Calculated properties

formula & symmetry & functional & static permittivity \\
\hline
Cu6GeWS8 & P63mc & r2SCAN & 8 \\
triclinic F8 O5 Sb6 & P1, No. 1 & r2SCAN and r2SCAN+rVV10 & 22 \\
orthorhombic Cu1 N1 Sr1 & Pnma, No. 62 & r2SCAN & 16 \\
tetragonal Pt1 S1 & P4₂/m, No. 84 & r2SCAN & 17 \\